Simulation summary

Compound & Space group & System & Theory & Remark & Result \\
\hline
metallic rhodium & Fm$\bar{3}$m & free-standing 0.94 nm thick (110) film, thickness 7 ML, temperature 300 K, current direction [1$\bar{1}$0] & r2SCAN meta-GGA & not checked against measurements; magnetic here, unlike the bulk, perhaps spuriously; functionals differ widely on its moments; another spin state competes & ballistic conductance normalised to width 21.3 G₀/nm; ballistic conductance normalised to cross-sectional area 1.76 ×10¹⁵ S/m²; (G$_{bal}$/A)/(G$_{bal}$/A)_bulk 0.759; electrical conductivity normalized to the bulk value for the same constant relaxation time 0.619; percentage of ballistic conductance carried by majority-spin electrons 57 % \\
scandium trialuminide & Pm$\bar{3}$m & free-standing 1.84 nm thick (100) film, thickness 9 atomic layers, two Al-terminated surfaces, T = 300 K, I ∥ [011] & PBEsol on rescaled r2SCAN geometries & not checked against measurements & ballistic conductance normalised to width 11.8 G₀/nm; ballistic conductance normalised to cross-sectional area 0.497 ×10¹⁵ S/m²; (G$_{bal}$/A)/(G$_{bal}$/A)_bulk 0.863; electrical conductivity normalized to the bulk value for the same constant relaxation time 0.865 \\
elemental ruthenium & P6$_3$/mmc & free-standing 1.07 nm thick (0001) film, 5-atomic-layer slab, ordered Cl adsorption on the top side at a coverage of 7.9 × 10¹⁴ atoms/cm², conduction along [1$\bar{1}$00] at 300 K & PBEsol on rescaled r2SCAN geometries & not checked against measurements; the adsorbed atoms are so close that they probably repel and overlap & Sharvin conductance per unit width with E$_F$ shifted by -0.2 eV 18.2 G₀/nm; Sharvin conductance per unit width with E$_F$ shifted by -0.1 eV 19.5 G₀/nm; Sharvin conductance per unit width with E$_F$ shifted by +0.1 eV 20.4 G₀/nm; Sharvin conductance per unit width with E$_F$ shifted by +0.2 eV 21.0 G₀/nm \\
cobalt disilicide & Fm$\bar{3}$m & free-standing 0.61 nm thick (111) film, 6 atomic layers, Si termination top and bottom, bulk-truncated d$_{12}$(Si–Co) = 0.77 Å, ordered O adatoms (8.2 nm⁻²) on the top face only, 300 K, I ∥ [10$\bar{1}$] & PBEsol on rescaled r2SCAN geometries & not checked against measurements & ballistic conductance normalised to width 5.95 G₀/nm; ballistic conductance normalised to cross-sectional area 0.752 ×10¹⁵ S/m²; (G$_{bal}$/A)/(G$_{bal}$/A)_bulk 0.935; electrical conductivity normalized to the bulk value for the same constant relaxation time 0.519; fraction of the adsorbate-free film's ballistic conductance along the same lattice direction 0.714 \\
TaAs & I41md & free-standing 1.12 nm thick (112) film, 10 atomic layers, unlike faces with the top one Ta-terminated, 300 K, current along [1-10] & r2SCAN meta-GGA & not checked against measurements; magnetic here, unlike the bulk, perhaps spuriously; functionals differ widely on its moments; very sensitive to the Fermi level & ballistic conductance normalised to width 0.898 G₀/nm; ballistic conductance normalised to cross-sectional area 0.0619 ×10¹⁵ S/m²; (G$_{bal}$/A)/(G$_{bal}$/A)_bulk 1.41; electrical conductivity normalized to the bulk value for the same constant relaxation time 0.352; percentage of ballistic conductance carried by majority-spin electrons 54 % \\
RuAl & Pm-3m & free-standing 0.78 nm thick (111) film, 9 atomic layers, both faces Al-terminated, with 6.5 F atoms/nm² adsorbed in an ordered layer on the top face, 300 K, current along [10-1] & RPBE on rescaled r2SCAN geometries & not checked against measurements & ballistic conductance normalised to width 5.56 G₀/nm; ballistic conductance normalised to cross-sectional area 0.549 ×10¹⁵ S/m²; (G$_{bal}$/A)/(G$_{bal}$/A)_bulk 0.414; electrical conductivity normalized to the bulk value for the same constant relaxation time 0.226; fraction of the adsorbate-free film's ballistic conductance along the same lattice direction 1.09 \\
CuAl2 & I4/mcm & free-standing 0.37 nm thick (101) film, 6 atomic layers, both faces Al-terminated and cut 0.34 Å above the next Cu layer, 300 K, current along [1-1-1] & RPBE on rescaled r2SCAN geometries & not checked against measurements & Sharvin conductance per unit width with E$_F$ shifted by -0.2 eV 4.99 G₀/nm; Sharvin conductance per unit width with E$_F$ shifted by -0.1 eV 4.36 G₀/nm; Sharvin conductance per unit width with E$_F$ shifted by +0.1 eV 3.91 G₀/nm; Sharvin conductance per unit width with E$_F$ shifted by +0.2 eV 3.46 G₀/nm \\
cobalt monoaluminide & Pm$\bar{3}$m & free-standing 1 nm thick (110) film, thickness 5 ML, temperature 300 K, current direction [001] & DFT (PBEsol) & not checked against measurements & ballistic conductance normalised to width 10.4 G₀/nm; ballistic conductance normalised to cross-sectional area 0.807 ×10¹⁵ S/m²; (G$_{bal}$/A)/(G$_{bal}$/A)_bulk 1.66; electrical conductivity normalized to the bulk value for the same constant relaxation time 1.28 \\